First-principles data

HSE06 on r2SCAN geometries run on a-In-Zn-O (cation ratio In:Zn = 2:1), O atom (bonded to 2 In and 2 Zn; 2.97 Å from the defect) at interstitial H (charge -1; as H on metal; nearest metals Zn at 1.6 Å, Zn at 1.7 Å, In at 2.9 Å, In at 3.3 Å and Zn at 3.6 Å) (remark: such values missed their lab check; a learned potential made the glass; usually not the lowest form at this charge; includes a lasting rearrangement of the glass) finished: C_Q (e²qQ/h) of ¹⁷O = 1.85 MHz
HSE06 on r2SCAN geometries run on a-In-Ga-O (cation ratio In:Ga = 1:1), O atom (bonded to 1 In and 2 Ga; 3.43 Å from the defect) at an O vacancy holding two H (charge +2; as one H on metal and a hydroxyl; the missing O was bonded to 2 In and 2 Ga; nearest metals Ga at 2.0 Å, In at 2.3 Å, Ga at 2.3 Å, In at 3.0 Å and In at 3.3 Å) (remark: such values missed their lab check; a learned potential made the glass) finished: C_Q (e²qQ/h) of ¹⁷O = 5.95 MHz
LAK on r2SCAN geometries run on amorphous In-Ga-Zn oxide (In:Ga:Zn = 3:2:1), O atom (bonded to 2 In and 2 Ga; 2.89 Å from the defect) at interstitial H (charge +1; as a hydroxyl; nearest metals Ga at 2.4 Å, In at 2.6 Å, Ga at 2.7 Å, Ga at 2.7 Å and In at 3.2 Å) (remark: such values missed their lab check; a learned potential made the glass) finished: C_Q (e²qQ/h) of ¹⁷O = 2.80 MHz
HSE06 on r2SCAN geometries run on amorphous Ga-Zn oxide (Ga:Zn = 1:2), O atom (bonded to 1 Ga and 3 Zn at 1.93 to 2.04 Å), defect-free, quenched sample 5 (remark: such values missed their lab check; a learned potential made the glass) finished: C_Q (e²qQ/h) of ¹⁷O = -2.15 MHz
r²SCAN run on amorphous InGaZnO4 of low density (5.24 g/cm³), O atom (bonded to 1 In, 1 Ga and 2 Zn; 3.11 Å from the defect) at an O vacancy holding one H (charge -1; as H on metal; the missing O was bonded to 2 In and 1 Zn; nearest metals In at 1.5 Å, In at 1.8 Å, Zn at 2.1 Å, Ga at 3.3 Å and Zn at 3.5 Å) (remark: such values missed their lab check; a learned potential made the glass; it may ionize in a larger cell; metals trap two of the electrons, and in HSE06 such forms are almost never as stable as charge +1) finished: C_Q (e²qQ/h) of ¹⁷O = 1.68 MHz, ηQ = 0.57
HSE06 on r2SCAN geometries run on amorphous In-Ga oxide (In:Ga = 1:2), O atom (bonded to 2 In and 2 Ga at 1.88 to 2.31 Å), defect-free, quenched sample 3 (remark: such values missed their lab check; a learned potential made the glass) finished: C_Q (e²qQ/h) of ¹⁷O = 2.95 MHz
LAK on r2SCAN geometries run on amorphous In-Ga-Zn oxide (In:Ga:Zn = 1:1:2), O atom (bonded to 1 In, 1 Ga and 2 Zn; 3.22 Å from the defect) at an O vacancy holding two H (charge +2; as one H on metal and a hydroxyl; the missing O was bonded to 2 In and 2 Zn; nearest metals Zn at 1.9 Å, In at 2.2 Å, In at 2.5 Å, Zn at 2.6 Å and Ga at 3.3 Å) (remark: such values missed their lab check; a learned potential made the glass) finished: C_Q (e²qQ/h) of ¹⁷O = 1.64 MHz
HSE06 on r2SCAN geometries run on amorphous In-Ga oxide (In:Ga = 3:1), O atom (bonded to 3 In at 2.04 to 2.15 Å) (the lower in coupling of 2 such), defect-free, quenched sample 6 (remark: such values missed their lab check; a learned potential made the glass; the sign means little, as η is near 1) finished: C_Q (e²qQ/h) of ¹⁷O = -5.09 MHz
r²SCAN run on amorphous In-Ga-Zn oxide (In:Ga:Zn = 1:2:1), O atom (bonded to 2 Ga and 1 Zn; to 3 Ga and 1 Zn without the defect; 3.19 Å from the defect) at an O vacancy holding two H (charge +2; as one H on metal and a hydroxyl; the missing O was bonded to 2 Ga and 1 Zn; nearest metals Ga at 1.6 Å, Zn at 2.7 Å, Ga at 2.8 Å, Ga at 2.8 Å and Ga at 3.1 Å) (remark: such values missed their lab check; a learned potential made the glass) finished: C_Q (e²qQ/h) of ¹⁷O = 5.99 MHz, ηQ = 0.07
LAK on r2SCAN geometries run on a-Ga-Zn-O (cation ratio Ga:Zn = 1:1), O atom (bonded to 2 Ga and 2 Zn; to 1 Ga and 2 Zn without the defect; 3.90 Å from the defect) at an O vacancy holding two H (charge 0; as two H on metals; the missing O was bonded to 2 Ga and 1 Zn; nearest metals Ga at 1.8 Å, Zn at 2.0 Å, Zn at 3.0 Å, Zn at 3.1 Å and Ga at 3.2 Å) (remark: such values missed their lab check; a learned potential made the glass; includes a lasting rearrangement of the glass) finished: C_Q (e²qQ/h) of ¹⁷O = -3.81 MHz
r²SCAN run on In-Ga-Zn oxide (amorphous, 2:1:2 metal atomic ratio), O atom (bonded to 2 In, 1 Ga and 1 Zn at 1.97 to 2.40 Å), undefected host, quenched structure no. 5 (remark: such values missed their lab check; a learned potential made the glass) finished: C_Q (e²qQ/h) of ¹⁷O = 2.45 MHz, ηQ = 0.55
LAK on r2SCAN geometries run on amorphous In-Zn oxide (In:Zn = 1:3), O atom (bonded to 1 In and 3 Zn; 3.88 Å from the defect) at interstitial H (charge -1; as H on metal; nearest metals Zn at 1.6 Å, Zn at 1.7 Å, Zn at 2.8 Å, Zn at 3.1 Å and Zn at 3.2 Å) (remark: such values missed their lab check; a learned potential made the glass; usually not the lowest form at this charge; includes a lasting rearrangement of the glass) finished: C_Q (e²qQ/h) of ¹⁷O = 2.17 MHz